Q: What does DFT (r2SCAN) give for iron on the indium sublattice at the P-core 90° Shockley partial dislocation in cubic indium(III) phosphide (InP) (space group F4̄3m, No. 216) (Burgers vector 1/6⟨112⟩, line along ⟨110⟩, glide plane (111), core structure: glide set, with the double-period reconstruction, one defect per 16.7 Å of line)?
A: The distance between Fe and its closest neighboring atom at the core, charge -1 is 2.39 Å, the q_Löwdin(Fe) at the dislocation core, defect charge q = -1 is 0.98 e, the Hirshfeld moment on the Fe atom at the dislocation core (q = -1) is 3.37 μ_B, the distance from the dislocation core center to the most stable site, q = -1 is 1.1 Å and the excess Voronoi cell volume in the defect-free core at its preferred segregation site (charge state -1) is 4.4 %.

Q: What does DFT (r2SCAN) give for Fe on Ga's site at the Ga core of the 90° Shockley partial in GaSb (space group F-43m) (Burgers vector 1/6⟨112⟩, line along ⟨110⟩, glide plane (111), core structure: glide set, with the double-period reconstruction, one defect per 17.3 Å of line)?
A: The distance between Fe and its closest neighboring atom at the core, charge -1 is 2.64 Å, the q_Löwdin(Fe) at the dislocation core, defect charge q = -1 is 0.85 e, the Hirshfeld moment on the Fe atom at the dislocation core (q = -1) is 3.34 μ_B, the distance from the dislocation core center to the most stable site, q = -1 is 3.3 Å and the excess Voronoi cell volume in the defect-free core at its preferred segregation site (charge state -1) is 6.4 %.